Simulation summary

Within r2SCAN+U, at the ground state's structure, triclinic Gd2Si2O7 in P-1, #2 is found to have an estimated depth of the Ce³⁺ 5d level below the conduction band edge of 0.49 eV.
SiC in P3m1 was studied in r2SCAN, where its theoretical density equals 3.16 g cm⁻³, its signed distance to the hull of all other phases (positive above) equals 130 meV atom⁻¹ and its cohesive energy per atom equals 6.31 eV atom⁻¹. Experiment gives SiC (6H, 15R and 3C mixture) a density of 3.22 g/cm³ (ceramic, hot-pressed, mixed polytypes). Experiment gives SiC (phase not stated) a cohesive energy of 1185 kJ/mol.